{"formula": "ZnO (space group P63mc) doped with 2.6×10²¹ cm⁻³ Ge (6.25% of the Zn sublattice)", "case": "periodic array of neutral dopants, at the undoped r2SCAN lattice, no spin-orbit coupling", "xc": "HSE06 on r2SCAN geometries", "remark": "not checked against measurements", "theoretical mean energy of the in-gap impurity band above the valence band maximum [eV]": 1.25, "theoretical lower edge of the in-gap impurity band relative to the VBM [eV]": 0.66, "theoretical in-gap impurity band maximum above the valence band edge [eV]": 1.45, "in-gap impurity band filling [%]": 100, "fraction of the in-gap impurity band localized on Ge [%]": 28, "total projected weight of the in-gap impurity states on Ge's neighbors [%]": 52}
{"formula": "bulk InP (F-43m) in which 3.7% of the phosphorus sites are occupied by oxygen (impurity density 7.3×10²⁰ cm⁻³)", "case": "periodic array of neutral dopants, at the undoped r2SCAN+rVV10 lattice, no spin-orbit coupling", "xc": "HSE06 on r2SCAN geometries", "remark": "not checked against measurements; its carriers are neither clearly free nor bound", "theoretical mean energy of the in-gap impurity band above the valence band maximum [eV]": 1.24, "theoretical lower edge of the in-gap impurity band relative to the VBM [eV]": 0.32, "theoretical in-gap impurity band maximum above the valence band edge [eV]": 1.59, "in-gap impurity band filling [%]": 50, "fraction of the in-gap impurity band localized on O [%]": 7, "total projected weight of the in-gap impurity states on O's neighbors [%]": 40}
{"formula": "ZnO (P63mc) with Sb on 6.25% of the Zn sites (2.6×10²¹ cm⁻³)", "case": "periodic array of neutral dopants, at the undoped r2SCAN lattice, site symmetry 1, no spin-orbit coupling", "xc": "HSE06 on r2SCAN geometries", "remark": "not checked against measurements; another form is close in energy, and other methods may prefer it; its carriers are neither clearly free nor bound", "theoretical mean energy of the in-gap impurity band above the valence band maximum [eV]": 0.60, "theoretical lower edge of the in-gap impurity band relative to the VBM [eV]": 0.12, "theoretical in-gap impurity band maximum above the valence band edge [eV]": 0.77, "in-gap impurity band filling [%]": 100, "fraction of the in-gap impurity band localized on Sb [%]": 26, "total projected weight of the in-gap impurity states on Sb's neighbors [%]": 56}
{"formula": "2H-MoTe2 (P63/mmc) with P on 6.25% of the Te sites (1.6×10²¹ cm⁻³)", "case": "bulk layered crystal, periodic array of neutral dopants, at the undoped r2SCAN+rVV10 lattice, no spin-orbit coupling", "xc": "LAK on r2SCAN+rVV10 geometries", "remark": "not checked against measurements; its carriers are neither clearly free nor bound; the valence band edge is ill-defined", "theoretical mean energy of the in-gap impurity band above the valence band maximum [eV]": 0.14, "theoretical lower edge of the in-gap impurity band relative to the VBM [eV]": -0.23, "theoretical in-gap impurity band maximum above the valence band edge [eV]": 0.62, "in-gap impurity band filling [%]": 50, "fraction of the in-gap impurity band localized on P [%]": 13, "total projected weight of the in-gap impurity states on P's neighbors [%]": 47}
{"formula": "N-doped Ge (Fd-3m, 3.12 at.% substitutional N, 1.4×10²¹ cm⁻³)", "case": "periodic array of neutral dopants, at the undoped r2SCAN lattice, no spin-orbit coupling, conduction band edge taken at L", "xc": "LAK on r2SCAN geometries", "remark": "not checked against measurements", "theoretical mean energy of the in-gap impurity band above the valence band maximum [eV]": 0.50, "theoretical lower edge of the in-gap impurity band relative to the VBM [eV]": -0.14, "theoretical in-gap impurity band maximum above the valence band edge [eV]": 0.75, "in-gap impurity band filling [%]": 50, "fraction of the in-gap impurity band localized on N [%]": 11, "total projected weight of the in-gap impurity states on N's neighbors [%]": 33}
{"formula": "4H-SiC (P63mc) with Te on 2.78% of the Si sites (1.3×10²¹ cm⁻³)", "case": "periodic array of neutral dopants, site beside 4 C (quasi-cubic), at the undoped r2SCAN lattice, site symmetry m, no spin-orbit coupling", "xc": "DFT-r2SCAN", "remark": "not checked against measurements; another form is close in energy, and other methods may prefer it", "theoretical mean energy of the in-gap impurity band above the valence band maximum [eV]": 1.91, "theoretical lower edge of the in-gap impurity band relative to the VBM [eV]": 1.71, "theoretical in-gap impurity band maximum above the valence band edge [eV]": 2.13, "in-gap impurity band filling [%]": 100, "fraction of the in-gap impurity band localized on Te [%]": 32, "total projected weight of the in-gap impurity states on Te's neighbors [%]": 33}
{"formula": "SiC (polytype 3C, space group F-43m, dopant Bi, C-site dopant occupancy 3.12%, concentration 1.5×10²¹ cm⁻³)", "case": "periodic array of neutral dopants, at the undoped r2SCAN lattice, no spin-orbit coupling", "xc": "DFT-r2SCAN", "remark": "not checked against measurements; the valence band edge is ill-defined", "theoretical mean energy of the in-gap impurity band above the valence band maximum [eV]": 0.40, "theoretical lower edge of the in-gap impurity band relative to the VBM [eV]": 0.23, "theoretical in-gap impurity band maximum above the valence band edge [eV]": 0.61, "in-gap impurity band filling [%]": 100, "fraction of the in-gap impurity band localized on Bi [%]": 27, "total projected weight of the in-gap impurity states on Bi's neighbors [%]": 14}
{"formula": "GaN (space group P63mc) doped with 1.2×10²¹ cm⁻³ Te (2.78% of the N sublattice)", "case": "periodic array of neutral dopants, at the undoped r2SCAN lattice, no spin-orbit coupling", "xc": "DFT-r2SCAN", "remark": "not checked against measurements; the valence band edge is ill-defined", "theoretical mean energy of the in-gap impurity band above the valence band maximum [eV]": 0.08, "theoretical lower edge of the in-gap impurity band relative to the VBM [eV]": -0.05, "theoretical in-gap impurity band maximum above the valence band edge [eV]": 0.28, "in-gap impurity band filling [%]": 100, "fraction of the in-gap impurity band localized on Te [%]": 25, "total projected weight of the in-gap impurity states on Te's neighbors [%]": 9}
{"formula": "4H-SiC (space group P6₃mc) with 1.56% of the C atoms replaced by Sn (7.6×10²⁰ cm⁻³)", "case": "periodic array of neutral dopants, site beside 4 Si (hexagonal), at the undoped r2SCAN lattice, site symmetry 3m, no spin-orbit coupling", "xc": "LAK on r2SCAN geometries", "remark": "not checked against measurements; another form is close in energy, and other methods may prefer it", "theoretical mean energy of the in-gap impurity band above the valence band maximum [eV]": 0.87, "theoretical lower edge of the in-gap impurity band relative to the VBM [eV]": 0.65, "theoretical in-gap impurity band maximum above the valence band edge [eV]": 1.16, "in-gap impurity band filling [%]": 100, "fraction of the in-gap impurity band localized on Sn [%]": 34, "total projected weight of the in-gap impurity states on Sn's neighbors [%]": 20}
{"formula": "hexagonal SiC (4H, P6₃mc) with 3.0×10²¹ Te atoms/cm³ occupying 6.25% of the Si positions", "case": "periodic array of neutral dopants, site beside 4 C (quasi-cubic), at the undoped r2SCAN lattice, site symmetry m, no spin-orbit coupling", "xc": "TASK on r2SCAN geometries", "remark": "not checked against measurements; its carriers are neither clearly free nor bound", "theoretical mean energy of the in-gap impurity band above the valence band maximum [eV]": 2.26, "theoretical lower edge of the in-gap impurity band relative to the VBM [eV]": 1.26, "theoretical in-gap impurity band maximum above the valence band edge [eV]": 2.83, "in-gap impurity band filling [%]": 93, "fraction of the in-gap impurity band localized on Te [%]": 35, "total projected weight of the in-gap impurity states on Te's neighbors [%]": 35}
{"formula": "β-Ga2O3 (C2/m) with La on 8.33% of the Ga sites (3.2×10²¹ cm⁻³)", "case": "periodic array of neutral dopants, site beside 6 O, at the undoped r2SCAN lattice, no spin-orbit coupling", "xc": "TASK on r2SCAN geometries", "remark": "not checked against measurements", "theoretical mean energy of the in-gap impurity band above the valence band maximum [eV]": 0.16, "theoretical lower edge of the in-gap impurity band relative to the VBM [eV]": 0.11, "theoretical in-gap impurity band maximum above the valence band edge [eV]": 0.23, "in-gap impurity band filling [%]": 100, "fraction of the in-gap impurity band localized on La [%]": 7, "total projected weight of the in-gap impurity states on La's neighbors [%]": 54}
{"formula": "heavily antimony-doped In₂O₃ (Ia-3) with 6.25% indium-site substitution (1.9×10²¹ cm⁻³)", "case": "periodic array of neutral dopants, site beside 6 O, at the undoped r2SCAN lattice, no spin-orbit coupling", "xc": "HSE06 on r2SCAN geometries", "remark": "not checked against measurements", "theoretical mean energy of the in-gap impurity band above the valence band maximum [eV]": 2.43, "theoretical lower edge of the in-gap impurity band relative to the VBM [eV]": 1.63, "theoretical in-gap impurity band maximum above the valence band edge [eV]": 2.62, "in-gap impurity band filling [%]": 100, "fraction of the in-gap impurity band localized on Sb [%]": 31, "total projected weight of the in-gap impurity states on Sb's neighbors [%]": 47}
{"formula": "bulk GaAs (F-43m) in which 3.7% of the gallium sites are occupied by carbon (impurity density 8.1×10²⁰ cm⁻³)", "case": "periodic array of neutral dopants, at the undoped r2SCAN lattice, no spin-orbit coupling", "xc": "TASK on r2SCAN geometries", "remark": "not checked against measurements", "theoretical mean energy of the in-gap impurity band above the valence band maximum [eV]": 1.10, "theoretical lower edge of the in-gap impurity band relative to the VBM [eV]": 0.20, "theoretical in-gap impurity band maximum above the valence band edge [eV]": 1.49, "in-gap impurity band filling [%]": 50, "fraction of the in-gap impurity band localized on C [%]": 20, "total projected weight of the in-gap impurity states on C's neighbors [%]": 35}
{"formula": "4H-SiC (space group P6₃mc) with 0.781% of the Si atoms replaced by Te (3.8×10²⁰ cm⁻³)", "case": "periodic array of neutral dopants, site beside 4 C (hexagonal), at the undoped r2SCAN lattice, site symmetry 3m, no spin-orbit coupling", "xc": "LAK on r2SCAN geometries", "remark": "not checked against measurements; another form is close in energy, and other methods may prefer it", "theoretical mean energy of the in-gap impurity band above the valence band maximum [eV]": 2.02, "theoretical lower edge of the in-gap impurity band relative to the VBM [eV]": 1.80, "theoretical in-gap impurity band maximum above the valence band edge [eV]": 2.13, "in-gap impurity band filling [%]": 100, "fraction of the in-gap impurity band localized on Te [%]": 34, "total projected weight of the in-gap impurity states on Te's neighbors [%]": 32}
{"formula": "tin-doped R3m InGaZnO₄ with a dopant concentration of 1.4×10²¹ cm⁻³ (11.1% of the zinc sites)", "case": "crystal with Ga and Zn in separate layers, periodic array of neutral dopants, at the undoped r2SCAN lattice, no spin-orbit coupling", "xc": "TASK on r2SCAN geometries", "remark": "not checked against measurements", "theoretical mean energy of the in-gap impurity band above the valence band maximum [eV]": 3.14, "theoretical lower edge of the in-gap impurity band relative to the VBM [eV]": 2.36, "theoretical in-gap impurity band maximum above the valence band edge [eV]": 3.41, "in-gap impurity band filling [%]": 100, "fraction of the in-gap impurity band localized on Sn [%]": 23, "total projected weight of the in-gap impurity states on Sn's neighbors [%]": 35}
{"formula": "SiC (polytype 3C, space group F-43m, dopant Ge, C-site dopant occupancy 3.7%, concentration 1.8×10²¹ cm⁻³)", "case": "periodic array of neutral dopants, at the undoped r2SCAN lattice, no spin-orbit coupling", "xc": "LAK on r2SCAN geometries", "remark": "not checked against measurements; the valence band edge is ill-defined", "theoretical mean energy of the in-gap impurity band above the valence band maximum [eV]": 0.50, "theoretical lower edge of the in-gap impurity band relative to the VBM [eV]": 0.13, "theoretical in-gap impurity band maximum above the valence band edge [eV]": 0.84, "in-gap impurity band filling [%]": 100, "fraction of the in-gap impurity band localized on Ge [%]": 27, "total projected weight of the in-gap impurity states on Ge's neighbors [%]": 20}